Relaxed structures from a DFT study of one impact of a neutral 75 eV Ar atom on initially bare Si(100), with buckled dimers (p(2×2)), after adding 13.5 F per nm²; incident along the normal, aimed at a point 0.1 Å from the middle of the widest gap between the top atoms, on a line that passes 1.44 Å from F 0.5 Å below the top and 0.89 Å from Si 3.5 Å below the top

They can include metastable forms, forms that only their symmetry keeps from distorting, and reference structures, such as a clean host or a free molecule. Many lattices were held, and may come from another functional. Learned potentials proposed many of the starting structures, and made any amorphous part.

A slab after an impact (1 Ar, 30 F, 32 H and 111 Si atoms), relaxed in r2SCAN with the first 64 atoms held:
174
Lattice="10.8715 10.8715 0 -10.8715 10.8715 0 0 0 24.9" pbc="T T F"
H -1.903 3.509 2
H 3.515 3.532 2.007
H -0.791 4.621 2
H 4.622 4.638 2.007
H -4.622 6.233 2.007
H 0.791 6.251 2
H -3.515 7.339 2.007
H 1.903 7.362 2
H -7.338 8.945 2
H 3.533 8.945 2
H -1.92 8.968 2.007
H 8.951 8.968 2.007
H -6.227 10.056 2
H -0.814 10.074 2.007
H 4.644 10.056 2
H 10.057 10.074 2.007
H -10.057 11.669 2.007
H -4.644 11.687 2
H 0.814 11.669 2.007
H 6.227 11.687 2
H -8.951 12.775 2.007
H -3.533 12.798 2
H 1.92 12.775 2.007
H 7.338 12.798 2
H -1.903 14.381 2
H 3.515 14.404 2.007
H -0.791 15.492 2
H 4.621 15.51 2.007
H -4.622 17.105 2.007
H 0.791 17.123 2
H -3.515 18.211 2.007
H 1.903 18.234 2
Si 0 0 2.928
Si -2.718 2.718 2.928
Si 2.718 2.718 2.928
Si -5.436 5.436 2.928
Si 0 5.436 2.928
Si 5.436 5.436 2.928
Si -8.154 8.154 2.928
Si -2.718 8.154 2.928
Si 2.718 8.154 2.928
Si 8.154 8.154 2.928
Si -5.436 10.872 2.928
Si 0 10.872 2.928
Si 5.436 10.872 2.928
Si -2.718 13.589 2.928
Si 2.718 13.589 2.928
Si 0 16.307 2.928
Si -1.359 1.359 4.287
Si -4.077 4.077 4.287
Si 1.359 4.077 4.287
Si -6.795 6.795 4.287
Si -1.359 6.795 4.287
Si 4.077 6.795 4.287
Si -9.513 9.513 4.287
Si -4.077 9.513 4.287
Si 1.359 9.513 4.287
Si 6.795 9.513 4.287
Si -6.795 12.231 4.287
Si -1.359 12.231 4.287
Si 4.077 12.231 4.287
Si -4.077 14.948 4.287
Si 1.359 14.948 4.287
Si -1.359 17.666 4.287
Si 2.727 5.437 5.647
Si 0.001 8.152 5.611
Si -2.648 10.872 5.638
Si 8.161 10.861 5.633
Si -5.397 13.588 5.627
Si 0.015 13.56 5.596
Si 5.449 13.574 5.595
Si 2.725 16.299 5.647
Si -2.846 16.442 5.562
Si 0.016 18.997 5.595
Si -0.003 2.728 5.657
Si -2.71 5.44 5.712
Si -5.442 8.102 5.653
Si 5.406 8.172 5.675
Si -8.212 10.915 5.668
Si 2.694 10.896 5.736
Si -1.895 14.568 6.452
Si -7.261 9.097 6.742
Si -3.458 12.813 6.721
Si -6.756 14.914 6.949
Si 4.119 14.929 6.944
Si -1.309 20.349 6.919
Si 1.338 6.819 6.976
Si -1.322 9.479 7.008
Si 6.791 12.24 6.964
Si 1.288 17.61 6.983
Si 1.348 1.426 7.072
Si -1.313 4.063 7.087
Si -4.071 6.815 7.112
Si 6.752 6.844 7.092
Si 4.076 9.491 7.113
Si 1.28 12.286 7.129
Ar -4.923 10.384 7.774
Si -2.609 19.035 8.349
Si -0.022 21.711 8.312
Si 0.116 5.426 8.42
Si 2.667 8.089 8.446
Si 5.533 10.858 8.397
Si 8.157 13.526 8.383
Si -8.03 13.589 8.391
Si 2.757 13.668 8.368
Si -5.444 16.224 8.38
Si 5.441 16.238 8.385
Si -2.598 8.126 8.457
Si -0.051 10.814 8.463
Si 2.537 18.92 8.516
Si -1.27 14.698 8.605
Si 0.238 16.409 8.733
Si -2.912 13.124 9.011
Si 1.936 4.502 9.625
Si 3.628 6.261 9.639
Si 7.41 9.988 9.578
Si 9.109 11.744 9.597
Si 4.091 12.209 9.626
Si 3.69 17.189 9.647
Si -6.714 12.159 9.675
Si -1.231 6.746 9.801
Si 6.816 14.865 9.759
Si 2.078 15.442 9.798
Si 1.196 20.399 9.821
Si 1.284 9.45 9.86
Si -4.182 14.886 9.888
Si -1.313 17.74 9.878
Si -1.743 11.405 10.019
Si -3.271 9.612 10.177
F 1.193 1.488 10.879
Si 2.49 11.15 10.934
Si -8.471 11.263 10.868
Si -2.945 5.659 10.962
Si 5.35 13.548 11.025
Si -2.929 16.496 11.025
F -6.787 6.82 11.116
F -4.08 6.797 11.097
F 1.454 12.388 11.061
Si -5.699 13.596 11.15
Si -0.555 19.514 11.203
Si -0.309 8.365 11.268
F -4.04 17.638 11.271
F 4.986 8.568 11.442
F -0.398 3.648 11.635
Si 4.103 7.266 11.699
F -0.256 14.405 11.684
Si 1.132 4.079 11.78
Si 8.172 9.704 11.765
F 4.458 14.569 11.875
Si 1.152 15.123 11.902
Si 9.137 11.771 12.007
F 5.987 12.519 12.068
F -4.819 12.693 12.134
F -6.513 14.631 12.069
Si -2.256 9.357 12.221
F 2.748 7.864 12.26
F 2.992 10.848 12.41
F -8.149 10.88 12.382
Si -1.474 11.515 12.374
F -2.576 5.287 12.459
F 1.123 5.496 12.478
F -2.442 16.023 12.46
F 0.826 16.572 12.453
F 0.053 19.12 12.637
F 0.29 7.846 12.66
F 8.439 13.042 12.65
F -0.389 0.72 12.843
F 1.792 3.117 12.839
F 4.734 6.407 12.857
F 7.498 8.847 12.936
F 1.922 14.369 13.048
F -0.04 11.62 13.054
F -2.318 12.666 13.057
F -2.735 8.422 13.428
